When NiCu₂SiO₅ (C2/m) is calculated with r2SCAN+U, the net magnetization after relaxing the spin orientations is 0.00 T and the energy of the FM state above the lowest magnetic order (collinear or noncollinear) is 6 meV per magnetic atom.

We ran r²SCAN on orthoferrite SmFeO3 (Pnma) (remark: 4f moments left out) and found that its net magnetization after relaxing the spin orientations is 0.00 T and its net magnetization per magnetic atom after relaxation of the spin directions is 0.00 Bohr magnetons.

When Fe₃MnO₅ (Cmcm) is calculated with r2SCAN+U, the net magnetization after relaxing the spin orientations is 0.04 T and the net magnetization per magnetic atom after relaxation of the spin directions is 0.09 Bohr magnetons.